DFT results

1. tetragonal Al5AsSb4 (space group I-4m2): HSE06 calculated band gap 1.58 eV
2. tetragonal MgAu2Zn (space group P4/mmm): TM (remark: doubtful) mean Fermi velocity 13.13 10⁵ m/s
3. monoclinic Ta5Ni (space group C2/m): HSE06 lowest optical phonon at the zone centre (negative if imaginary) 99.06 cm⁻¹
4. ZrPtSe3Te (space group P3m1): r²SCAN+rVV10 density of states within about 0.2 eV of the Fermi level 0.141 states/eV per atom
5. hexagonal-diamond Ge (space group P63/mmc), -2% uniaxial strain along [1-100]: Tersoff (force field) energy relative to the unstrained cell 4.101 meV/atom, uniaxial stress, positive in tension -2.896 GPa
6. rhombohedral InAlS3 (space group R3m): M08-SO calculated smallest direct gap 5.107 eV
7. tetragonal InAsO4 (space group I41/a): LDA formation energy -1.69 eV/atom; vs expt.: InAsO4 (phase not stated): formation enthalpy -233.8 kcal/mol (298 K)
8. Ti2AlC (space group R3m): r2SCAN resistivity times mean free path, ρλ (in the basal plane) 13.64 10⁻¹⁶ Ω m², resistivity times mean free path, ρλ (along c) 105.7 10⁻¹⁶ Ω m², energy relative to the P63/mmc structure 27.16 meV/atom
9. tetragonal Au2Cu2TiS4 (space group I-42m), same cell size and shape as Ag2Cu2TiS4: r2SCAN mean distance to the nearest neighbour 2.363 Å, mean distance from the Au site to its 4 nearest neighbours 2.571 Å
10. Mg2CdZnSe2S2 (space group C2): r2SCAN static dielectric constant 7.9
11. tetragonal Ta3Cr (space group P4/mmm), -1% (100) biaxial strain: r2SCAN (remark: without LO-TO splitting) highest zone-center phonon frequency 262 cm-1
12. monoclinic PbMgCd2Zn2Se6 (space group Cm): r2SCAN formation energy -0.83 eV/atom